With GGA-PBEsol, we obtain for Sc2NaAgTe4 (Ima2) (remark: doubtful) a mean electron mass of 0.63 m_e.